Calculated properties

- Hf2ZrTiSe8 [P2]: HSE06+D3 lattice constant a 6.282 Å, lattice constant b 7.400 Å, lattice constant c 6.402 Å, density 6.293 g/cm³, mean distance to the nearest neighbour 2.605 Å, β of the conventional cell 90.10 °
- Sr₄Ag [Fdd2]: DFT (PBEsol) lattice constant a 14.36 Å, lattice constant b 15.04 Å, lattice constant c 8.634 Å, density 3.265 g/cm³, mean distance to the nearest neighbour 3.092 Å, shortest distance between two atoms 3.086 Å
- Ti₆O [C2/m], Ti-site Pb, 1 of 24 replaced: DFT (r2SCAN) lattice constant a 5.078 Å, lattice constant b 8.981 Å, lattice constant c 4.762 Å, mean distance from the doped site to its nearest neighbour 2.598 Å, change in volume per atom 1.804 %
- U2PtC2 [I4/mmm], La substituting for U, 1 in 10: DFT (PBEsol) lattice constant a 3.501 Å, lattice constant c 12.43 Å, mean distance from the doped site to its 5 nearest neighbours 2.636 Å, change in volume per atom 1.628 %
- Fe₆Co [R3̄m]: DFT (PBEsol) lattice constant a 3.956 Å, lattice constant c 16.97 Å
- Hf2AsP [R-3m], Ta substituting for Hf, 1 in 32: DFT (r2SCAN) lattice constant a 3.738 Å, lattice constant c 18.55 Å, mean distance from the doped site to its 6 nearest neighbours 2.636 Å, change in volume per atom -0.312 %
- HfZr₂S₃Te₃ [P1], S-site Cl (next to 2 Hf and 1 Zr), 1 of 12 replaced: rVV10 lattice constant a 3.825 Å, lattice constant b 6.548 Å, lattice constant c 10.12 Å, mean distance from the doped site to its 3 nearest neighbours 2.741 Å, change in volume per atom 0.257 %
- Ti₅Nb₂Au [I4/mmm], Ti-site W (next to 8 Ti), 1 of 20 replaced: DFT (r2SCAN) lattice constant a 6.458 Å, lattice constant c 6.466 Å, mean distance from the doped site to its 8 nearest neighbours 2.721 Å, change in volume per atom -0.332 %
- SmCu₂Si₂ [C2/m], Si-site Ge, 1 of 12 replaced: DFT (PBEsol) lattice constant a 5.687 Å, lattice constant b 9.826 Å, lattice constant c 4.023 Å, mean distance from the doped site to its 5 nearest neighbours 2.435 Å, change in volume per atom 0.601 %
- ScCu₅ [P6/mmm], Cu-site Pd (6-fold site), Pd doping level: 6.67%: DFT (r2SCAN) lattice constant a 4.839 Å, lattice constant c 4.108 Å, mean distance from the doped site to its 6 nearest neighbours 2.539 Å, change in volume per atom 1.555 %
- Ru₂B₃ [P6₃/mmc], Ru-site Ga, Ga doping level: 3.57%: DFT (r2SCAN) lattice constant a 2.914 Å, lattice constant c 12.77 Å, mean distance from the doped site to its 7 nearest neighbours 2.262 Å, change in volume per atom 0.370 %
- Pt₃SnSeS₇ [Cm], Pt-site Au (site 3 of 3), Au doping level: 8.33%: r2SCAN+D3(BJ) lattice constant a 22.47 Å, lattice constant b 3.607 Å, lattice constant c 6.209 Å, mean distance from the doped site to its 6 nearest neighbours 2.520 Å, change in volume per atom 0.281 %
- V2Ru [I4/mmm], Os substituting for Ru, 1 in 9: DFT (r2SCAN) lattice constant a 2.962 Å, lattice constant c 9.033 Å, mean distance from the doped site to its 8 nearest neighbours 2.593 Å, change in volume per atom 0.138 %
- Sc4RhPdGa2 [R-3m], Nb substituting for Sc (next to 4 Ga, 3 Pd and 1 Rh), 1 in 16: DFT (r2SCAN) lattice constant a 4.617 Å, lattice constant c 23.49 Å, mean distance from the doped site to its 8 nearest neighbours 2.785 Å, change in volume per atom 0.242 %
- hexagonal ZnTe [P6₃mc], Zn-site Sn, 1 of 18 replaced: hybrid DFT (HSE06) lattice constant a 4.372 Å, lattice constant c 7.210 Å, mean distance from the doped site to its 4 nearest neighbours 3.022 Å, change in volume per atom 2.761 %
- Rb₂Mo₃As₃ [P6̄m2]: DFT (r2SCAN) lattice constant a 10.50 Å, lattice constant c 4.445 Å
- alpha-TeO2 [P41212], Ta substituting for Te, 1 in 8: DFT (r2SCAN) (remark: doubtful) lattice constant a 5.105 Å, change in volume per atom 2.318 %
- half-Heusler TiPtGe [F4̄3m], Ti-site W, 1 of 8 replaced: DFT (r2SCAN) lattice constant a 5.957 Å, mean distance from the doped site to its 4 nearest neighbours 2.581 Å, change in volume per atom 0.479 %
- Rh₂AgZn₃ [P4/mmm]: DFT (r2SCAN) lattice constant a 3.062 Å, lattice constant c 8.959 Å
- AuIn₂ [I4/mcm]: DFT (PBEsol) (remark: doubtful: the k-mesh, or the interpolation on it, may be too coarse) lattice constant a 6.734 Å, lattice constant c 5.719 Å
- GdTaO₄ [P2/c], Ta-site Ti, Ti doping level: 12.5%: DFT (PBEsol) lattice constant a 5.130 Å, lattice constant b 5.457 Å, lattice constant c 5.334 Å, mean distance from the doped site to its 6 nearest neighbours 2.014 Å, change in volume per atom -0.607 %
- TiCrIr₆ [P6̄m2], Ir-site Ni (site 2 of 2), 1 of 18 replaced: DFT (r2SCAN) lattice constant a 5.411 Å, lattice constant c 4.328 Å, mean distance from the doped site to its 12 nearest neighbours 2.678 Å, change in volume per atom -0.931 %
- Na₄InBr₅ [I4/m]: hybrid DFT (HSE06) lattice constant a 9.723 Å, lattice constant c 6.221 Å, density 3.424 g/cm³, mean distance to the nearest neighbour 2.968 Å, shortest distance between two atoms 2.933 Å
- Mn₂CoAl [F4̄3m], Co-site Nb, 1 of 8 replaced: DFT (r2SCAN) (remark: doubtful) lattice constant a 5.947 Å, mean distance from the doped site to its 8 nearest neighbours 2.692 Å, change in volume per atom 2.070 %
- ZrTiS4 [C2/m], Br substituting for S (next to 2 Ti and 1 Zr), 1 in 24: r2SCAN+D3(BJ) lattice constant a 13.14 Å, lattice constant b 3.552 Å, lattice constant c 6.154 Å, mean distance from the doped site to its 3 nearest neighbours 2.773 Å, change in volume per atom 1.167 %
- Ru₄Rh [P3̄m1], Ru-site Au (site 4 of 4), Au doping level: 4.17%: DFT (r2SCAN) lattice constant a 2.708 Å, lattice constant c 21.51 Å, mean distance from the doped site to its 12 nearest neighbours 2.721 Å, change in volume per atom 0.863 %
- ZrNi2Si2 [I4/mmm], In substituting for Ni, 1 in 10: DFT (r2SCAN) lattice constant a 3.770 Å, lattice constant c 9.877 Å, mean distance from the doped site to its 4 nearest neighbours 2.506 Å, change in volume per atom 3.549 %
- Ni3In [P63/mmc], Al substituting for In, 1 in 6: DFT (r2SCAN) lattice constant a 5.240 Å, lattice constant c 4.167 Å, mean distance from the doped site to its 12 nearest neighbours 2.561 Å, change in volume per atom -2.172 %
- KSrBi [P4/nmm]: DFT (r2SCAN) lattice constant a 5.687 Å, lattice constant c 8.555 Å, density 4.029 g/cm³, mean distance to the nearest neighbour 3.427 Å, mean distance from Sr to its 4 nearest neighbours 3.373 Å
- fluorite-type PtSn₂, Sn-site Ag, 1 of 16 replaced: DFT (r2SCAN) lattice constant a 6.452 Å, mean distance from the doped site to its 4 nearest neighbours 2.879 Å, change in volume per atom -1.517 %
- CaIn₂Ir₄Ge₄ [I4̄2m]: DFT (r2SCAN) lattice constant a 6.902 Å, lattice constant c 8.756 Å, density 10.58 g/cm³, mean distance to the nearest neighbour 2.507 Å, shortest distance between two atoms 2.362 Å
- NiAs-type AuSn, Sn-site Pd, Pd doping level: 12.5%: DFT (r2SCAN) lattice constant a 4.268 Å, lattice constant c 5.653 Å, mean distance from the doped site to its 6 nearest neighbours 2.808 Å, change in volume per atom -3.051 %